formula, case, theory, remark, result
transition state for diffusion of N into the Al-terminated θ-CuAl2(001) surface, "θ_N = 1.4 atoms/nm², between the lowest surface minimum and the lowest subsurface minimum at depth ≤ 2.15 Å", rev-vdW-DF2, -, lower of the two N vibrational frequencies perpendicular to the path (host atoms fixed) 464 cm⁻¹; higher of the two N vibrational frequencies perpendicular to the path (host atoms fixed) 637 cm⁻¹
additional N atom in a-Ti37Al27C36, "in one cell, at the most stable site, with nearby atoms Al 1.92, Al 1.93, Ti 2.13, Ti 2.15, Ti 2.20 Å away", r2SCAN, a learned potential made the glass, "lowest of the three N vibrational frequencies with host atoms fixed 350 cm⁻¹; N local vibrational mode (LVM) frequency (middle of three, fixed host) 530 cm⁻¹; N vibrational frequency (frozen host, highest of three modes) 550 cm⁻¹"